With HSE06-D3(BJ)//r²SCAN+rVV10, we obtain for the reaction GaH(g) → GaH* (adsorption of a growth species) on H-passivated GaN(0001) (2×2) surface with N adatoms (1.05 nm² cell) (remark: not checked against measurements; a bond of the slab itself opens) an adsorption energy (negative values indicate binding) of -2.62 eV. Calculations on the reaction As4(g) → As4* (adsorption of a growth species) on clean GaP(001)-2×4 with mixed dimers (2.36 nm² cell) with RPBE//r²SCAN+rVV10 (remark: not checked against measurements) yield an adsorption energy (negative if bound) of 0.08 eV. With HSE06-D3//r²SCAN+rVV10, we obtain for AlCl3 adsorbed on amorphous Ta2O5 with 4.7 OH per nm² (coverage 0.79 per nm², intact) (remark: not checked against measurements; partly dissociated, with a bond stretched by over 18%; one small patch, and a learned potential made the glass; the surface is metastable, as it has a lower form) an adsorption energy using one-half the total energy of free Al2Cl6 as the zero of -2.09 eV. Calculations on atomic O on the W(110) surface (1.8 O atoms/nm², most stable site) with BEEF-vdW on rescaled rev-vdW-DF2 geometries (remark: the same calculation in rev-vdW-DF2 missed its lab check on pure metals) yield an oxygen chemisorption energy (gas reference: H2O minus H2, exothermic negative) of -1.79 eV. Calculations on atomic Si on the Al-terminated θ-CuAl2(001) surface (1.4 Si atoms/nm², most stable site) with rev-vdW-DF2 (remark: this method missed its lab check on pure metals) yield an adsorption energy (Si taken from solid Si, negative if exothermic) of 0.04 eV. With RPBE on rescaled rev-vdW-DF2 geometries, we obtain for O* on Al/Ir-terminated IrAl(110) (2.0 O atoms/nm², most stable site) (remark: the same calculation in rev-vdW-DF2 missed its lab check on pure metals) an oxygen chemisorption energy (gas reference: H2O minus H2, exothermic negative) of -0.01 eV. With RPBE-D3//r²SCAN+rVV10, we obtain for AlMe3 adsorbed on Si(100)-(2×1), with one NH2 and one H on each dimer, and every NH2 on the same side of the row (coverage 0.85 per nm², intact) (remark: not checked against measurements) an adsorption energy relative to ½ Al2Me6 of -0.78 eV. Calculations on O(ads) on the Al-terminated (110) face of Al3Ti (1.4 O atoms/nm², most stable site) with rev-vdW-DF2 (remark: this method missed its lab check on pure metals) yield an oxygen chemisorption energy (gas reference: H2O minus H2, exothermic negative) of -1.98 eV. Calculations on AlMe2Cl adsorbed on Ge(100)-(2×1), with one OH and one H on each dimer, and every OH on the same side of the row (coverage 0.78 per nm², intact) with RPBE-D3//r²SCAN+rVV10 (remark: not checked against measurements) yield an adsorption energy referenced to half a gas-phase [AlMe2Cl]2 molecule of -1.03 eV. Calculations on atomic H on the ferromagnetic Co(0001) surface (2.1 H atoms/nm², most stable site) with RPBE on rescaled rev-vdW-DF2 geometries (remark: the same calculation in rev-vdW-DF2 missed its lab check on pure metals) yield a hydrogen adsorption energy E_ads referenced to gas-phase 1/2 H2 (negative values are exothermic) of -0.39 eV. With HSE06-D3//r²SCAN+rVV10, we obtain for AlCl3 adsorbed on a free monolayer of WSe2 (coverage 0.66 per nm², intact) (remark: not checked against measurements) an adsorption energy using one-half the total energy of free Al2Cl6 as the zero of -0.44 eV. Calculations on the reaction GaCH3(g) → GaCH3* (adsorption of a growth species) on clean InN(0001)-(2×2) with In adatoms (1.30 nm² cell) with r²SCAN+rVV10 (remark: not checked against measurements) yield an adsorption energy (negative values indicate binding) of -2.61 eV. With ωB97M-V//r²SCAN+rVV10, we obtain for AlMe3 adsorbed on hydroxylated tetragonal SrTiO3(001), SrO-ended, with 3.3 OH that bridge two Sr and 3.3 lattice OH per nm² (coverage 0.83 per nm², intact) (remark: not checked against measurements; the real surface's reconstruction is left out; the surface is metastable, as it has a lower form; a bond of the surface opens) an adsorption energy relative to ½ Al2Me6 of -2.11 eV. Calculations on atomic F on the Si-terminated tetragonal MoSi2(112) surface (1.2 F atoms/nm², most stable site) with rev-vdW-DF2 (remark: this method missed its lab check on pure metals) yield an adsorption energy (F taken from gaseous HF minus ½ H2, negative if exothermic) of -1.76 eV. Calculations on O(ads) on the Si-terminated (10-12) face of TaSi2 (1.0 O atoms/nm², most stable site) with BEEF-vdW on rescaled rev-vdW-DF2 geometries (remark: the same calculation in rev-vdW-DF2 missed its lab check on pure metals) yield an oxygen chemisorption energy (gas reference: H2O minus H2, exothermic negative) of -1.40 eV. With r²SCAN+rVV10 on rescaled rev-vdW-DF2 geometries, we obtain for atomic N on the Si-terminated MnP-type RhSi(011) surface (axes b < a < c, 1.3 N atoms/nm², most stable site) (remark: the same calculation in rev-vdW-DF2 missed its lab check on pure metals) an Ead of N with μ_N = E(NH3) − (3/2) E(H2) (gas-phase molecules, negative if exothermic) of 1.63 eV. With RPBE on rescaled rev-vdW-DF2 geometries, we obtain for atomic H on the ferromagnetic Ni(111) surface (2.1 H atoms/nm², most stable site) (remark: the same calculation in rev-vdW-DF2 missed its lab check on pure metals) a hydrogen adsorption energy E_ads referenced to gas-phase 1/2 H2 (negative values are exothermic) of -0.38 eV. Calculations on AlCl3 adsorbed on the clean β-Si3N4(0001) surface (coverage 0.67 per nm², intact) with rev-vdW-DF2//r²SCAN+rVV10 (remark: not checked against measurements; the surface is metastable, as it has a lower form; at best metastable, as a reacted form is lower in r2SCAN+rVV10) yield an adsorption energy using one-half the total energy of free Al2Cl6 as the zero of -3.20 eV. Calculations on AlMe3 adsorbed on hydroxylated α-Al2O3(1-102), with 4.1 terminal OH and 4.1 bridging OH per nm² (coverage 0.82 per nm², intact) with HSE06-D3//r²SCAN+rVV10 (remark: not checked against measurements; at best metastable, as a reacted form is lower in r2SCAN+rVV10) yield an adsorption energy relative to ½ Al2Me6 of -1.42 eV. With BEEF-vdW on rescaled rev-vdW-DF2 geometries, we obtain for atomic O on the Rh(111) surface (1.8 O atoms/nm², most stable site) (remark: the same calculation in rev-vdW-DF2 missed its lab check on pure metals) an oxygen chemisorption energy (gas reference: H2O minus H2, exothermic negative) of 0.36 eV. Calculations on the AlCl3 adsorption complex on clean Re(0001) (coverage 0.95 per nm², intact) with rev-vdW-DF2 (remark: the same calculation in r2SCAN+rVV10 missed its lab check) yield an adsorption energy using one-half the total energy of free Al2Cl6 as the zero of -1.66 eV. With r²SCAN+rVV10, we obtain for one O2 molecule on free-standing graphene with a six-atom hole (one ring) whose 6 rim atoms are replaced by O (remark: r2SCAN+rVV10 missed its lab check on the few such cases measured) an adsorption energy (in its physisorption well on the way out, negative if bound) of -0.136 eV, an adsorption energy (in its physisorption well on the way in, negative if bound) of -0.126 eV, an energy in the potential well inside the pore with respect to the isolated gas species of -0.136 eV, a barrier to pass through the sheet from its deepest physisorption well of 0.073 eV and an E(highest point of passage) − E(well inside the opening) of 0.073 eV. Calculations on one H2 molecule on free-standing monolayer h-BN with a single B vacancy with HSE06-D3(BJ) on r²SCAN+rVV10 geometries (remark: r2SCAN+rVV10 missed its lab check on the few such cases measured; the molecule can also react with the sheet) yield a physisorption energy (negative if bound) of -0.062 eV. With HSE06-D3//r²SCAN+rVV10, we obtain for AlCl3 adsorbed on bare anatase TiO2(101) (coverage 0.86 per nm², intact) (remark: not checked against measurements) an adsorption energy using one-half the total energy of free Al2Cl6 as the zero of -2.15 eV.